Computed values

TiPd7 [Fm-3m], +3% biaxial strain in the (001) plane, other dimensions held
functional: EAM (force field)
minimum optical phonon frequency ω_min at the Γ point (imaginary modes negative): 53.39 cm^-1

SrPb5Si2Cl4 [C2/m]
functional: PET-MAD-S 1.6 (machine-learned potential)
volume per atom: 31.2 A^3/atom

GaMnSi [I4/mmm, no. 139]
functional: LDA
DOS near EF (about ±0.2 eV): 0.635 states/eV per atom

Sr2OI2 [Ibam, no. 72], -1% (100) biaxial strain
functional: r2SCAN
static dielectric constant ε0: 10.0